Cu2GaAlSe4 (space group I-4) was studied in AMSET without the carriers' screening of phonons (r2SCAN's bands fitted to HSE06's, with spin-orbit coupling), where its share of polar phonons in the pure crystal's scattering of electrons at 600 K equals 93 %, its ratio of the best axis's peak power factor with electrons at 600 K by AMSET to the worst axis's at that doping equals 1.1, its peak power factor with electrons at 600 K by AMSET along the best axis equals 7.4 μW/(cm K²), its conductivity with 10¹⁹ electrons per cm³ at 600 K by AMSET equals 267 S/cm and its mobility with 10¹⁹ electrons per cm³ at 600 K by AMSET equals 167 cm²/(V s).